| formula | space group | system | functional | surface energy [J/m²] |
|---|---|---|---|---|
| (10-10) Y<sub>2</sub>RuIn<sub>3</sub> surface | P6<sub>3</sub>/mmc | 5.0 Å thick | DFT-PBEsol | 1.12 |